Simulation summary

According to LAK on r2SCAN geometries, an O atom (bonded to 3 Ga at 1.84 to 1.86 Å) in low-density amorphous InGaZnO4 (5.53 g/cm³) (no defects, quench #1) (remark: such values missed their lab check; a learned potential made the glass) has an oxygen-17 quadrupolar coupling C_Q of 4.61 MHz.